DFT-LDA run on Hg5Mn2 [P4/mbm, No. 127], (100) face, 9.7 Å thick (remark: doubtful: it includes the strain energy of another functional's geometry) finished: surface energy = 1.48 J/m²
HSE run on AuAl [P-31m], Sn substituting for Al, 1 in 18 (remark: doubtful: it includes the strain energy of another functional's geometry) finished: substitution energy = 1.13 eV
r²SCAN run on Pd2SnTi [I4/mmm, No. 139], (100) face, 8.5 Å thick finished: density of states within about 0.2 eV of the Fermi level = 0.971 states/eV per atom
HSE run on Ir2NiPtRh3 [P-1, No. 2] finished: calculated band gap = 0.00 eV
SG4 run on MoNb5Sn2 [P-4m2, No. 115], neutral carbon in an interstitial position, relative to the pure elements, supercell of 32 atoms (remark: doubtful: it includes the strain energy of another functional's geometry) finished: formation energy = 0.94 eV
HSE12 run on CdSTe2Zn2 [P3m1, No. 156], (11-20) face, 4.2 Å thick finished: calculated smallest direct gap = 3.429 eV
optB88-vdW run on BiHfTe [R-3m, No. 166], isolated sheet, 1L nanosheet finished: density of states within about 0.2 eV of the Fermi level = 0.485 states/eV per atom
r²SCAN run on GeRu4Si3 [P4/mmm, No. 123], (110) face, 6.2 Å thick finished: work function = 4.86 eV
HISS run on MgZn2Te3 [C2221] finished: calculated smallest direct gap = 2.808 eV
GGA-PBEsol run on Fe3O14SbSi2Sr3 [P321, No. 150], manganese-for-iron substitution, 1-in-6 replacement (remark: not the ground state; doubtful: two programs disagree under PBEsol) finished: substitution energy = -0.96 eV
GGA-PBEsol run on AsO6PbV [P312, No. 149] finished: formation energy = -1.71 eV per atom
vdW-DF3-opt2 run on AsMgPt [F-43m, No. 216], (110) face, 12.8 Å thick finished: work function = 4.44 eV